We ran r2SCAN with HSE06 band edges on substitutional La on the Al site in gallium aluminum nitride (GaAl₇N₈) (Cm, monoclinic) (ordered compound, not a random alloy, Wyckoff site 2a, 4 × N at d_avg = 1.90 Å, Δμi = 0 for every element i (relative to the pure element)) (remark: not converged with the cell's size; not checked against measurements) and found that its formation energy (EF = Eg/2) is 3.29 eV and its stable charge state q at midgap EF is 0.00 e.

We ran a collision-limit estimate on CCSD(T)//PBE0-D3(BJ) on the gas-phase reaction Hf(NMe2)(OMe)3 → Hf(OMe)3 + NMe2 (remark: not checked against measurements) and found that its log10 of an upper bound on the high-pressure rate constant in s⁻¹ at 200 °C is -21.3, its log10 of an upper bound on the high-pressure rate constant in s⁻¹ at 300 °C is -14.0 and its log10 of an upper bound on the high-pressure rate constant in s⁻¹ at 400 °C is -8.8.

We ran detailed balance with unit sticking on RPBE//rev-vdW-DF2 on adsorbed AlF(N(CH₃)₂)2 on the aluminum-terminated (110) surface of Al₃Ta (remark: the same calculation in rev-vdW-DF2 missed its lab check on binding energies) and found that its log10 k_des (s⁻¹) at 200 °C is 3.0, its log10 k_des (s⁻¹) at 300 °C is 6.0 and its log10 k_des (s⁻¹) at 400 °C is 8.0.

When the reaction Mg-O-H* + HfCl4 → Mg-O-HfCl3* + HCl (next cycle's ligand exchange; following O-H* + MgCp2 → O-Mg(C5H5)* + CpH and then O-Mg(C5H5)* + H2O → O-Mg(OH)* + CpH; the grafted Mg is bonded to two O and one OH of the surface) on α-cristobalite SiO₂(101) with single silanols (one OH per surface Si) at 4.9 per nm² (A = 1.63 nm² per surface cell) is calculated with r2SCAN+rVV10 (remark: not checked against measurements; other bonds change too; the reference surface relaxed to a lower form), the adsorption energy before reaction (negative if bound) is -2.26 eV, the energy change on going from the separated reactants to the separated products is -0.11 eV, the E_rxn with the gaseous product still adsorbed, relative to the separated reactants is -0.61 eV and the E_des of the gaseous product is 0.50 eV.

When substitutional Al on the Ti site in rutile titanium(IV) oxide (charge 0, spin 1/2, about C1 symmetry, nucleus: O with 2 Ti at 1.89 to 1.98 Å and 1 Al at 1.94 Å, 2.69 Å from the atom with the most spin) is calculated with PBEsol on HSE06 geometries, the ¹⁷O A_iso is -3.26 MHz, the anisotropic ¹⁷O hyperfine coupling constant b (A∥ = a + 2b) is -5.96 MHz, the ¹⁷O CQ is -1.53 MHz and the net spin within the atom's Voronoi cell is 0.037 electrons.

We ran r2SCAN on a Ga atom (with a share of the trapped electrons; neighbours O at 1.89, 1.89 and 2.02 Å; nearest metal Zn at 2.38 Å; 1.96 Å from the defect) at an O vacancy (charge 0; the missing O was bonded to 1 In, 1 Ga and 2 Zn; nearest metals Zn at 1.5 Å, Ga at 2.0 Å, Zn at 2.3 Å, In at 2.9 Å and Ga at 3.3 Å) in am-InGaZnO₄ (remark: such values missed their lab check; a learned potential made the glass; the sign means little, as η is near 1) and found that its ⁷¹Ga NMR quadrupolar coupling parameter C_Q is -27.4 MHz and its quadrupole asymmetry parameter η is 0.98.

When the reaction Si-C + H2 → Si-H + H-C of one molecule with one Si-C bond in non-crystalline SiOCN with 11 atom % H (represented by Si₄₀O₄₀N₁₈C₁₀H₁₄) (at one 1.93 Å bond picked as typical, with the attacked Si bonded to 1 O, 1 N and 2 C, and the leaving C to 4 Si at angles of 102°, 107° and 113° to the bond) is calculated with rev-vdW-DF2 on r2SCAN+rVV10 geometries (remark: the same calculation in r2SCAN+rVV10 missed its lab check on reaction energies; the glass is a bond-switching model), the reaction energy relative to the gas-phase molecule and the pristine glass (negative = exothermic) is 1.25 eV.

When SiF₂CH₃* on Mo(110) is calculated with rev-vdW-DF2, the shortest Si–Mo bond length between adsorbate and surface is 2.52 Å, the shortest F–Mo bond length between adsorbate and surface is 2.39 Å, the C–H bond distance in the adsorbate is 1.10 Å, the C–Si bond distance in the adsorbate is 1.86 Å and the Si–F bond distance in the adsorbate is 1.70 Å.

When the Si–Si bond-breaking reaction between OH⁻ and Si(SiH₃)(SnH₃)(OH)-SiH₃, a cluster model for SiGeSn, in water (with 3 extra explicit water molecules and 1 M etchant, via an associative route) is calculated with PBE0-D3(BJ)/SMD//B3LYP-D4 (remark: this method missed its lab check), the Gibbs free energy barrier at 25 °C (largest rise from the reactants or any preceding minimum) is 56.9 kJ/mol and the decadic logarithm of the Eyring–Polanyi rate per bond in s⁻¹ at 25 °C with etchant at 1 mol dm⁻³ is 2.8.

We ran r2SCAN on Ga_In with added H near the a-HfO₂/a-In₂O₃ interface (3.1 Å into the a-In₂O₃ from interface 1) (remark: one site in one model; not checked against measurements) and found that its ΔE of the passivation reaction with H₂ molecules as reference, EF = midgap of a-In₂O₃ (ΔE < 0 exothermic) is -2.02 eV.

When the reaction HfCl4 → HfCl3* + Cl* at a full inhibitor layer of hexafluoroacetylacetone (enol) (bound by Hhfac → C5HO2F6* + ½ H2; 2.0 per nm²), less one molecule per cell, on bare W(110) (1.48 nm² cell, gas at 10 Pa) is calculated with transition-state theory on optB88-vdW//r2SCAN+rVV10 (remark: not checked against measurements; with estimated vibrations), the log10(k_rev/s⁻¹) at 250 °C is 11.0 and the lg(rf / s⁻¹) per site, reverse reaction excluded, T = 250 °C is 4.1.

We ran RPBE//r2SCAN+rVV10 on the reaction Zr* + 4 F* + 3 HI(g) → Zr vacancy + ZrFI3(g) + 3 HF(g) at a top Zr atom (originally bonded to already come out onto the surface, 6.4 Å from its site, and has 6 F) on fluorinated monoclinic ZrO2(-111), with 18.0 F per nm² (in a rebuilt form of the surface, 1.33 nm² cell) (remark: r2SCAN+rVV10 missed its lab check on which materials etch; the surface has many rebuilt forms, and lower ones may exist; the surface is metastable, as it has a lower form) and found that its overall reaction energy, normalized per atom removed is 1.97 eV.

We ran HSE06 (relaxed in HSE06) on the Cl dopant at the O site of amorphous In-Ga-O with cation ratio In:Ga = 2:1 (remark: a learned potential made the glass; not checked against measurements; only 4 of 8 sites gave a value; the sites that gave a value needn't be typical) and found that its RMS deviation of the O vacancy filling reaction energy from its site average (source ½Cl₂, q = 0 unfilled and +1 filled, electron chemical potential at the CBM) is 0.66 eV.

We ran HSE06 (partly with r2SCAN force constants) + T-matrix on a substitutional In dopant in carbon (Fd3̄m, cubic) (net charge -1 e) (remark: not checked against measurements; from a small supercell, whose images affect the defect strongly) and found that its ν_res for phonon scattering is 6.2 THz.

When Co-terminated B20 CoSi(111) with a flat, clean surface (termination whose next layer down is (Si) at a depth of 0.71 Å, minimal surface unit cell) is calculated with r2SCAN, the surface interlayer relaxation Δd12/d0 (negative for contraction) is -29.1 %.

We ran r2SCAN-D4//ωB97X-D3(BJ) on the gas-phase dissociative electron attachment e⁻ + Zr(NH2)2(NMe2)2 → Zr(NH2)(NMe2)2 + NH2⁻ (remark: not checked against measurements) and found that its thermodynamic energy threshold E_thr at 0 K is 3.48 eV.

When the aqueous cleavage of the Si-N bond of Si(OH)3-N(CH3)2 (a cluster model of SiCN) by HF with H3O⁺ (3 further explicit waters, etchant at 1 mol/L, its parts already together, associative path) is calculated with ωB97M-V/SMD//B3LYP-D4 (remark: this method missed its lab check; the change with temperature is unreliable; ωB97M-V's Si-N barriers are far below those from measured etch rates), the Gibbs free energy barrier at 80 °C (largest rise from the reactants or any preceding minimum) is 32.4 kJ/mol and the log10 of the reaction rate per bond in 1/s from the Eyring equation at 80 °C with the preassociated etchant complex at 1 M is 8.1.

We ran harmonic transition-state theory on r2SCAN+rVV10//rev-vdW-DF2 on dissociation of adsorbed SiBr₂I into SiBr₂* and I* on Si-terminated t-WSi₂(112) (tetragonal) (remark: the same calculation in rev-vdW-DF2 missed its lab check on barriers) and found that its log10 of the forward rate constant in s⁻¹ at 200 °C is 11.3, its log10 of the forward rate constant in s⁻¹ at 300 °C is 11.5, its log10 of the forward rate constant in s⁻¹ at 400 °C is 11.7 and its log10 of the reverse rate constant in s⁻¹ at 300 °C, per site at unit coverages is 6.3.

We ran binary-encounter-Bethe (BEB) theory on Hartree-Fock orbitals with an ωB97M-V threshold on gaseous ScHEt2 (name: diethylhydridoscandium) (remark: not checked against measurements; Hartree-Fock's electronic state may differ from DFT's) and found that its electron-impact TICS at 10 eV is 0.389 Å², its electron-impact TICS at 12 eV is 1.36 Å², its electron-impact TICS at 15 eV is 3.05 Å², its electron-impact TICS at 20 eV is 6.51 Å², its electron-impact TICS at 30 eV is 11.3 Å² and its electron-impact TICS at 50 eV is 15.0 Å².

When a surface Ir atom (bonded to H and 9 Ir; 0.1 Å above the adsorbate-free surface's top heavy atom) beside intact adsorbed SiH(NMe2)3 on bare Ir(111) (coverage 0.98 per nm²) is calculated with r2SCAN on r2SCAN+rVV10 geometries (remark: at best metastable, as a reacted form is lower), the ground-state Bader charge of Ir is -0.03 e and the Q_Bader of Ir (final state, incl. core-hole charge) is -0.18 e.

When a C atom (in CO; bonded to O, and to 3 Cu of the surface) of reacted tricarbonyl(1,3-cyclohexadiene)ruthenium (split into C8H8O2Ru (on Cu) and CO (on Cu)) on pristine Cu(111) (surface coverage 1.14 nm⁻²) is calculated with RPBE ΔSCF on r2SCAN+rVV10 geometries (remark: its lab check passed, but had no case like this; other products may be lower), the C 1s binding energy (referenced to the Fermi level, calibrated to one measured line) is 285.54 eV.

When the recoil ejection of H from the surface of Si(100)-(2×1), with one NH2 and one H on each dimer, and every NH2 on the same side of the row (5.447 eV H recoil perpendicular to and away from the surface, outermost site, 1 H–N surface bond, cell area 1.18 nm², 0 K, one run) is calculated with r2SCAN molecular dynamics, the peak retarding force on the recoiling hydrogen atom is 5.02 eV/Å, the vertical distance risen by H at the point of strongest force is 0.62 Å, the emission angle with respect to the normal at the moment the hydrogen escapes the surface is 47 degrees, the parallel kinetic energy E∥ of H on clearing the surface is 0.35 eV, the Ek(slab) when the H gets clear of the surface is 0.18 eV and the Δr_max of the slab atoms as the ejected H comes clear is 0.32 Å.

We ran r2SCAN on an added fluorine atom in amorphous Mo₂C (arithmetic mean over the sampled cells, lowest-energy position) (remark: a most stable site has a host atom moved to another place, and a lower one may have been missed; a learned potential made the glass) and found that its distance from F to the nearest host atom is 2.16 Å and its coordination number of F is 3.7.

When gaseous CHF2OCH3 (name: difluoromethyl methyl ether) is calculated with binary-encounter-Bethe (BEB) theory on Hartree-Fock orbitals with an ωB97M-V threshold (remark: not checked against measurements), the Maxwellian-averaged ionization rate coefficient at an electron temperature of 2 eV is 3.8e-17 m³/s, the Maxwellian-averaged ionization rate coefficient at an electron temperature of 3 eV is 4.7e-16 m³/s, the Maxwellian-averaged ionization rate coefficient at an electron temperature of 5 eV is 4.5e-15 m³/s and the Maxwellian-averaged ionization rate coefficient at an electron temperature of 10 eV is 3.4e-14 m³/s.